Calculated properties

HSE06 hybrid DFT gives VRh3 in Pm-3m (-1.2% uniaxial strain parallel to [001]) (remark: without LO-TO splitting) a highest-frequency Γ mode without LO–TO splitting of 254 cm-1.

DFT (PBEsol) predicts that Hf2Cd in I4/mmm (at the lattice parameters of Hf2Sb) has a density of states within about 0.2 eV of the Fermi energy of 1.023 states/eV per atom, an avg. Fermi velocity vF of 3.604 10⁵ m/s, a free-carrier plasma energy averaged over all directions of 4.545 eV, an intraband plasma energy for polarisation parallel to the basal plane of 4.844 eV, a Drude ħω_p (c-axis component) of 3.881 eV and a direction-averaged resistivity scaling figure of merit (ρ0λ) of 11.34 10⁻¹⁶ Ω m².